Simulation summary

| Crystal | Space group | Case | Theory | Remark | Result |
|---|---|---|---|---|---|
| HfCuGe₂ | P4/nmm | - | PBEsol | - | density of states within about 0.4 eV of the Fermi level 0.362 states/eV per atom |
| Tl₄ZrS₄ | C2/m | P_S (2-fold site), 1 in 12 | LDA | - | theoretical widest gap near the Fermi level 0.795 eV; theoretical gap between filled and empty levels 0.000 eV |
| BaCeN₂ | P6₃/mmc | neutral Cuᵢ, 32-atom cell, from the pure elements | MACE-MPA-0 (machine-learned potential) | - | defect formation energy 2.45 eV |
| TiRuSi | Pnma | - | r²SCAN | doubtful: the average over energy may be far from the value at the Fermi level itself, and can even change the other way | density of states within about 0.4 eV of the Fermi level 0.442 states/eV per atom |
| reidite (ZrSiO₄) | I4₁/a | Cr_Zr, 1 in 8 | r²SCAN | - | lattice constant a 4.718 Å; lattice constant c 10.52 Å; mean distance from the doped site to its 8 nearest neighbours 2.164 Å; change in volume per atom -1.025 % |
| Co₂Pt₇ | Fmmm | - | HSE06 | doubtful: it includes the strain energy of another functional's geometry | energy of formation -0.34 eV per atom |
| CrZrTaC3 | Imm2 | (010) surface, 6.7 Å film | HSE06 | - | work function 4.02 eV |
| La2Pd4P3 | I-4m2 | (100) surface, 8.3 Å film | PBEsol | - | theoretical band gap 0.00 eV |
| Ba₄In₂O | P2₁/m | S_O, 1 in 4 | vdW-DF2 | doubtful: it includes the strain energy of another functional's geometry | substitution energy 2.51 eV |
| Cs₂BaCd₂Se₄ | C2/m | Sb_Se (3-fold site), 1 in 12 | MS1 | doubtful: it includes the strain energy of another functional's geometry | substitution energy 2.35 eV |
| hexagonal HfB₂ | - | Ta_Hf, 1 in 8 | PBEsol | - | substitution energy 1.01 eV |
| CsAuTeSe2 | C2/c | neutral Te vacancy, 30-atom cell | PBE0 | - | theoretical widest gap near the Fermi level 2.511 eV; theoretical gap between filled and empty levels 2.511 eV |
| Au₂CuSn₃ | P2₁/m | Pd_Cu, 1 in 4 | PBEsol | - | lattice constant a 4.219 Å; lattice constant b 5.446 Å; lattice constant c 11.32 Å; mean distance from the doped site to its 8 nearest neighbours 2.737 Å; change in volume per atom 0.291 % |
| Y₃MnAl₃Si₂ | P6̄2m | (101̄0) surface plane, 5.9 Å film | PBEsol | not the ground state | density of states within about 0.2 eV of the Fermi level 0.768 states/eV per atom; spin polarisation near the Fermi level -42.66 %; largest spin moment on one atom 2.633 μB |
| TaVSi | Pnma | (001) surface plane, 7.8 Å film | HSE06 | - | work function 4.40 eV |
| HfFeRhAl | - | film, in (110) orientation,, about 9 Å thick, with Tl for the outermost Al | HSE06 | - | density of states within about 0.2 eV of the Fermi level 0.261 states/eV per atom; spin polarisation near the Fermi level 28.60 %; largest spin moment on one atom 2.543 μB |
| V₃Cr₂Ru | P4/mmm | (110) surface plane, 4.1 Å film | PBEsol | - | surface energy 3.22 J/m² |
| Cs₃MnF₇ | P4/mbm | Sr_Cs (10-fold site), 1 in 12 | PBEsol+U | - | net spin moment of the cell 13 μB; largest spin moment on one atom 3.377 μB |
| PtAgF6 | R-3 | neutral Ag-on-Pt antisite, 32-atom cell, from the pure elements | r²SCAN | doubtful | defect formation energy 2.03 eV |
| Nb₂RhAl₃ | P6₃/mmc | neutral Rh_Al, 36-atom cell | TASK | - | density of states within about 0.4 eV of the Fermi level 0.583 states/eV per atom |
| Ti₅Te₄ | I4/m | (101) surface plane, 10.3 Å film | PBEsol | - | density of states within about 0.2 eV of the Fermi level 0.989 states/eV per atom |
| Sn₃Cu₂Ag | R3̄c | - | r2SCAN+SOC | - | density of states within about 0.4 eV of the Fermi level 0.336 states/eV per atom; energy of mixing from SnCu and SnAg in the P63/mmc structure 27.29 meV/atom |
| In₂GaAlSe₆ | C2/c | (010) surface plane, 8.2 Å film | HSE06 | - | mean distance to the nearest neighbour 2.465 Å; distance between the film's outermost nuclei 5.793 Å; shortest distance between two atoms 2.397 Å |
| 4Ha-TaSe₂ | - | Pt_Ta (site 1 of 3), 1 in 16 | optB88-vdW | doubtful: it includes the strain energy of another functional's geometry | substitution energy 1.85 eV |
| BaMgLaBiO₅ | Imm2 | - | PBEsol | - | hole mass (harmonic mean over directions) 1.655 m_e; highest zone-centre vibration of the computed cell 739.8 cm⁻¹ |
| Ti₅Sn₃ | P6₃/mcm | Fe_Sn, 1 in 12 | r²SCAN | - | density of states within about 0.4 eV of the Fermi level 0.833 states/eV per atom |
| CdSn₃Se₄ | P4/mmm | (110) surface plane, 8.8 Å film | PBEsol | - | density of states within about 0.2 eV of the Fermi level 0.087 states/eV per atom |
| Mo₂O₃ | R3̄c | (101̄1) surface plane, 9.7 Å film | r²SCAN | - | mean distance to the nearest neighbour 1.994 Å; distance between the film's outermost nuclei 9.062 Å; shortest distance between two atoms 1.852 Å |
| Ti₃WRu₂ | - | film, in (110) orientation,, about 9 Å thick, with Pt for the outermost Ru | PBEsol | - | work function 4.57 eV |
| YTlSeTe | P-6m2 | (11-20) surface, 10.5 Å film | PBEsol | - | surface energy 0.54 J/m² |
| CrAsTe | P2₁3 | - | PBEsol | - | lattice constant a 6.273 Å; density 6.848 g/cm³; mean distance to the nearest neighbour 2.558 Å; shortest distance between two atoms 2.521 Å |
| NiSe₄S₂F₂ | Cm | - | BEEF-vdW | - | mean electron mass 1.18 electron masses |